* an isolated pair of neutral Al and Xe atoms, lowest electronic state found, classical scattering by the repulsive part of the potential, by centre-of-mass energy: scalar-relativistic PBE0 (remark: not checked against measurements) momentum-transfer cross section at 100 eV 4.48 Å², momentum-transfer cross section at 300 eV 2.49 Å², momentum-transfer cross section at 1000 eV 1.24 Å², momentum-transfer cross section at 3000 eV 0.581 Å²
* isolated neutral Ge–Kr atom pair, lowest-energy state found, classical scattering from the repulsive branch, as a function of c.m. collision energy: scalar-relativistic LDA (remark: not checked against measurements) momentum-transfer cross section at 100 eV 4.27 Å², momentum-transfer cross section at 300 eV 2.56 Å², momentum-transfer cross section at 1000 eV 1.40 Å², momentum-transfer cross section at 3000 eV 0.734 Å²
* isolated neutral N–Tl atom pair, lowest-energy state found, classical scattering from the repulsive branch, as a function of c.m. collision energy: scalar-relativistic ωB97M-V (remark: not checked against measurements) momentum-transfer cross section at 100 eV 3.05 Å², momentum-transfer cross section at 300 eV 1.84 Å², momentum-transfer cross section at 1000 eV 0.941 Å², momentum-transfer cross section at 3000 eV 0.447 Å²
* isolated neutral Pd–Ir atom pair, lowest-energy state found, classical scattering from the repulsive branch, as a function of c.m. collision energy: scalar-relativistic PBE0 (remark: not checked against measurements) momentum-transfer cross section at 100 eV 5.07 Å², momentum-transfer cross section at 300 eV 3.39 Å², momentum-transfer cross section at 1000 eV 2.02 Å², momentum-transfer cross section at 3000 eV 1.15 Å²
* isolated neutral H–Ni atom pair, lowest-energy state found, classical scattering from the repulsive branch, as a function of c.m. collision energy: scalar-relativistic MP2 (remark: not checked against measurements; less sure, as one determinant describes the pair poorly) momentum-transfer cross section at 100 eV 0.712 Å², momentum-transfer cross section at 300 eV 0.341 Å², momentum-transfer cross section at 1000 eV 0.123 Å², momentum-transfer cross section at 3000 eV 0.0368 Å²
* isolated neutral Sc–Lu atom pair, lowest-energy state found, classical scattering from the repulsive branch, as a function of c.m. collision energy: scalar-relativistic ωB97M-V (remark: not checked against measurements) momentum-transfer cross section at 100 eV 4.15 Å², momentum-transfer cross section at 300 eV 2.58 Å², momentum-transfer cross section at 1000 eV 1.43 Å², momentum-transfer cross section at 3000 eV 0.754 Å²
* isolated neutral Ga–Pd atom pair, lowest-energy state found, classical scattering from the repulsive branch, as a function of c.m. collision energy: scalar-relativistic CCSD(T) (remark: not checked against measurements) momentum-transfer cross section at 100 eV 4.31 Å², momentum-transfer cross section at 300 eV 2.76 Å²
* isolated neutral Mg–Te atom pair, lowest-energy state found, classical scattering from the repulsive branch, as a function of c.m. collision energy: scalar-relativistic PBE0 (remark: not checked against measurements; the basis may hold a barely bound electron too tightly) momentum-transfer cross section at 3000 eV 0.544 Å²
* isolated neutral Ru–Ag atom pair, lowest-energy state found, classical scattering from the repulsive branch, as a function of c.m. collision energy: scalar-relativistic LDA (remark: not checked against measurements) momentum-transfer cross section at 100 eV 4.81 Å², momentum-transfer cross section at 300 eV 3.12 Å², momentum-transfer cross section at 1000 eV 1.82 Å², momentum-transfer cross section at 3000 eV 1.00 Å²
* isolated neutral Mg–W atom pair, lowest-energy state found, classical scattering from the repulsive branch, as a function of c.m. collision energy: scalar-relativistic ωB97M-V (remark: not checked against measurements) momentum-transfer cross section at 100 eV 3.85 Å², momentum-transfer cross section at 300 eV 2.26 Å², momentum-transfer cross section at 1000 eV 1.15 Å², momentum-transfer cross section at 3000 eV 0.579 Å²
* isolated neutral V–Bi atom pair, lowest-energy state found, classical scattering from the repulsive branch, as a function of c.m. collision energy: scalar-relativistic ωB97M-V (remark: not checked against measurements) momentum-transfer cross section at 100 eV 5.03 Å², momentum-transfer cross section at 300 eV 3.09 Å², momentum-transfer cross section at 1000 eV 1.66 Å², momentum-transfer cross section at 3000 eV 0.890 Å²
* an isolated pair of neutral N and La atoms, lowest electronic state found, classical scattering by the repulsive part of the potential, by centre-of-mass energy: scalar-relativistic r2SCAN (remark: not checked against measurements) momentum-transfer cross section at 100 eV 2.96 Å², momentum-transfer cross section at 300 eV 1.80 Å², momentum-transfer cross section at 1000 eV 0.868 Å², momentum-transfer cross section at 3000 eV 0.393 Å²
* isolated neutral Mg–Os atom pair, lowest-energy state found, classical scattering from the repulsive branch, as a function of c.m. collision energy: scalar-relativistic Hartree-Fock (remark: not checked against measurements) momentum-transfer cross section at 100 eV 3.86 Å², momentum-transfer cross section at 300 eV 2.31 Å², momentum-transfer cross section at 1000 eV 1.18 Å², momentum-transfer cross section at 3000 eV 0.593 Å²
* isolated neutral Ge–Tc atom pair, lowest-energy state found, classical scattering from the repulsive branch, as a function of c.m. collision energy: scalar-relativistic CCSD(T) (remark: not checked against measurements; less sure, as one determinant describes the pair poorly) momentum-transfer cross section at 100 eV 4.35 Å², momentum-transfer cross section at 300 eV 2.72 Å², momentum-transfer cross section at 1000 eV 1.47 Å²
* an isolated pair of neutral Cl and Mo atoms, lowest electronic state found, classical scattering by the repulsive part of the potential, by centre-of-mass energy: scalar-relativistic r2SCAN (remark: not checked against measurements) momentum-transfer cross section at 100 eV 3.93 Å², momentum-transfer cross section at 300 eV 2.41 Å², momentum-transfer cross section at 1000 eV 1.22 Å², momentum-transfer cross section at 3000 eV 0.587 Å²
* an isolated pair of neutral Pd and Pb atoms, lowest electronic state found, classical scattering by the repulsive part of the potential, by centre-of-mass energy: scalar-relativistic CCSD(T) (remark: not checked against measurements) momentum-transfer cross section at 100 eV 5.76 Å², momentum-transfer cross section at 300 eV 3.80 Å², momentum-transfer cross section at 1000 eV 2.18 Å²
* isolated neutral O–Xe atom pair, lowest-energy state found, classical scattering from the repulsive branch, as a function of c.m. collision energy: scalar-relativistic Hartree-Fock (remark: not checked against measurements) momentum-transfer cross section at 100 eV 3.22 Å², momentum-transfer cross section at 300 eV 1.95 Å², momentum-transfer cross section at 1000 eV 0.936 Å², momentum-transfer cross section at 3000 eV 0.426 Å²
* an isolated pair of neutral K and La atoms, lowest electronic state found, classical scattering by the repulsive part of the potential, by centre-of-mass energy: scalar-relativistic r2SCAN (remark: not checked against measurements) momentum-transfer cross section at 100 eV 4.94 Å², momentum-transfer cross section at 300 eV 2.91 Å², momentum-transfer cross section at 1000 eV 1.45 Å², momentum-transfer cross section at 3000 eV 0.722 Å²
* isolated neutral Cr–Sb atom pair, lowest-energy state found, classical scattering from the repulsive branch, as a function of c.m. collision energy: scalar-relativistic MP2 (remark: not checked against measurements) momentum-transfer cross section at 100 eV 4.60 Å²
* isolated neutral Ge–Ge atom pair, lowest-energy state found, classical scattering from the repulsive branch, as a function of c.m. collision energy: scalar-relativistic ωB97M-V (remark: not checked against measurements) momentum-transfer cross section at 100 eV 3.68 Å², momentum-transfer cross section at 300 eV 2.34 Å², momentum-transfer cross section at 1000 eV 1.33 Å², momentum-transfer cross section at 3000 eV 0.679 Å²
* an isolated pair of neutral N and Na atoms, lowest electronic state found, classical scattering by the repulsive part of the potential, by centre-of-mass energy: scalar-relativistic r2SCAN (remark: not checked against measurements) momentum-transfer cross section at 100 eV 1.60 Å², momentum-transfer cross section at 300 eV 0.828 Å², momentum-transfer cross section at 1000 eV 0.349 Å², momentum-transfer cross section at 3000 eV 0.123 Å²
* an isolated pair of neutral Sr and Pd atoms, lowest electronic state found, classical scattering by the repulsive part of the potential, by centre-of-mass energy: scalar-relativistic CCSD(T) (remark: not checked against measurements; less sure, as one determinant describes the pair poorly) momentum-transfer cross section at 1000 eV 1.75 Å², momentum-transfer cross section at 3000 eV 0.914 Å²
* isolated neutral Re–Bi atom pair, lowest-energy state found, classical scattering from the repulsive branch, as a function of c.m. collision energy: scalar-relativistic r2SCAN (remark: not checked against measurements) momentum-transfer cross section at 100 eV 6.13 Å², momentum-transfer cross section at 300 eV 4.01 Å², momentum-transfer cross section at 1000 eV 2.35 Å², momentum-transfer cross section at 3000 eV 1.36 Å²
* isolated neutral Cu–Ru atom pair, lowest-energy state found, classical scattering from the repulsive branch, as a function of c.m. collision energy: scalar-relativistic PBE0 (remark: not checked against measurements) momentum-transfer cross section at 100 eV 3.92 Å², momentum-transfer cross section at 300 eV 2.49 Å², momentum-transfer cross section at 1000 eV 1.39 Å², momentum-transfer cross section at 3000 eV 0.764 Å²